First-principles data

At the RPBE//rev-vdW-DF2 level, an adlayer of MoCp on Si-terminated Mo5Si3(110) (slab cell with a surface area of 1.01 nm²) (remark: not checked against measurements) shows a mean formation energy per adsorbate (1.0 per nm², against Mo(s), CH4(g) and H2(g)) of 5.43 eV, a mean formation energy per adsorbate (2.0 per nm², against Mo(s), CH4(g) and H2(g)) of 5.62 eV, a mean formation energy per adsorbate (3.0 per nm², against Mo(s), CH4(g) and H2(g)) of 5.99 eV and a mean formation energy per adsorbate (4.0 per nm², against Mo(s), CH4(g) and H2(g)) of 6.53 eV. According to optB88-vdW//rev-vdW-DF2, an adlayer of CHC on Al/Cu-terminated θ-CuAl2(101) (1.41 nm² cell) (remark: not checked against measurements; the surface itself rearranges; lies above a mixture of thinner and denser layers in rev-vdW-DF2) has a mean formation energy per adsorbate (7.1 per nm², against CH4(g) and H2(g)) of 3.38 eV and a mean formation energy per adsorbate (9.9 per nm², against CH4(g) and H2(g)) of 3.59 eV. According to optB88-vdW//rev-vdW-DF2, an acac overlayer on the (100) face of rhodium (1.16 nm² cell, acac: acetylacetonate) (remark: not checked against measurements) has a mean formation energy per adsorbate (0.9 per nm², against CH4(g), H2O(g) and H2(g)) of 3.61 eV, a mean formation energy per adsorbate (1.7 per nm², against CH4(g), H2O(g) and H2(g)) of 3.43 eV, a mean formation energy per adsorbate (2.6 per nm², against CH4(g), H2O(g) and H2(g)) of 3.71 eV, a mean formation energy per adsorbate (3.4 per nm², against CH4(g), H2O(g) and H2(g)) of 4.20 eV and a mean formation energy per adsorbate (4.3 per nm², against CH4(g), H2O(g) and H2(g)) of 4.52 eV. At the optB88-vdW//rev-vdW-DF2 level, an adlayer of iPr-amd on Al-terminated Ni2Al3(10-11) (1.93 nm² cell, iPr-amd: N,N'-diisopropylacetamidinate) (remark: not checked against measurements) shows a mean formation energy per adsorbate (0.5 per nm², against CH4(g), NH3(g) and H2(g)) of 3.99 eV, a mean formation energy per adsorbate (1.0 per nm², against CH4(g), NH3(g) and H2(g)) of 3.96 eV, a mean formation energy per adsorbate (1.6 per nm², against CH4(g), NH3(g) and H2(g)) of 4.08 eV and a mean formation energy per adsorbate (2.1 per nm², against CH4(g), NH3(g) and H2(g)) of 4.22 eV. According to optB88-vdW//rev-vdW-DF2, N/Ti₅Si₃(0001) adlayer system with atomic N on the mixed Si/Ti termination (slab cell with a surface area of 1.44 nm²) (remark: not checked against measurements; the surface itself rearranges; a forced packing, past saturation; the program warned about an electronic state) has a mean formation energy per adsorbate (20.1 per nm², against N2(g)) of -1.46 eV. At the r2SCAN+rVV10//rev-vdW-DF2 level, CH adlayer/Al-terminated D0₂₃-ZrAl₃(110) (slab cell with a surface area of 1.47 nm²) (remark: not checked against measurements; lies above a mixture of thinner and denser layers in rev-vdW-DF2) shows a mean formation energy per adsorbate (2.0 per nm², against CH4(g) and H2(g)) of 1.44 eV. At the optB88-vdW//rev-vdW-DF2 level, an acac overlayer on the (111) face of platinum (1.29 nm² cell, acac: acetylacetonate) (remark: not checked against measurements; at best metastable in rev-vdW-DF2) shows a mean formation energy per adsorbate (6.2 per nm², against CH4(g), H2O(g) and H2(g)) of 5.67 eV. At the RPBE//rev-vdW-DF2 level, an adlayer of IrCp on Ir(100) (slab cell with a surface area of 1.86 nm²) (remark: not checked against measurements; a forced packing, past saturation) shows a mean formation energy per adsorbate (5.4 per nm², against Ir(s), CH4(g) and H2(g)) of 7.52 eV.